crystal & space group & theory & L* value & CIELAB red-green coordinate a* & CIELAB b* & C*$_{ab}$ \\
\hline
La$_{5}$Sb$_{2}$NSe & P4/mmm, tetragonal & r2SCAN+rVV10 & 59 & 0.00 & -5 & 5 \\
La$_{2}$Pd$_{4}$Pt$_{2}$P & I4/mmm, tetragonal & r2SCAN meta-GGA & 71 & 4 & -3 & 5 \\
Zr2Fe3Cu & P63/mmc & r2SCAN meta-GGA & 81 & 1 & -1 & 1 \\
Mg$_{2}$Rh$_{4}$Zn$_{3}$ & C2/m, monoclinic & r2SCAN meta-GGA & 81 & 2 & 8 & 8 \\
YSn$_{2}$Se$_{4}$ & Cmcm, orthorhombic & r2SCAN+rVV10 & 72 & -7 & -1 & 7 \\
Sc2RuGe2 & C2/m & r2SCAN meta-GGA & 73 & 1 & -1 & 1 \\
CsPb$_{2}$F$_{7}$ & Cmmm, orthorhombic & r2SCAN meta-GGA & 27 & 35 & 5 & 36 \\
Ce$_{2}$PO$_{2}$ & P$\bar{3}$m1, trigonal & r2SCAN meta-GGA & 67 & -8 & 3 & 8 \\
Ca$_{2}$Rh$_{5}$AlSi$_{2}$ & P4/mbm, tetragonal & r2SCAN meta-GGA & 77 & 1 & 9 & 9 \\
Ni$_{2}$Cu$_{6}$Au & R$\bar{3}$m, rhombohedral & r2SCAN meta-GGA & 85 & -2 & 3 & 3 \\
W3Mn & Pm-3n & r2SCAN meta-GGA & 83 & 1 & 4 & 4 \\
Rh$_{2}$FeAl & P4/mmm, tetragonal & r2SCAN meta-GGA & 76 & 0.00 & -3 & 3 \\
Ca$_{8}$CuN$_{2}$ & C2/m, monoclinic & r2SCAN meta-GGA & 66 & 3 & 11 & 11 \\
PdAu$_{3}$Ga$_{3}$ & C2/m, monoclinic & r2SCAN meta-GGA & 85 & 0.00 & 3 & 3 \\
HfPo & P6$_{3}$/mmc, hexagonal & r2SCAN meta-GGA & 78 & -1 & 5 & 5 \\
Ta$_{2}$NbMn$_{3}$ & P4/mmm, tetragonal & r2SCAN meta-GGA & 82 & -1 & 0.00 & 1 \\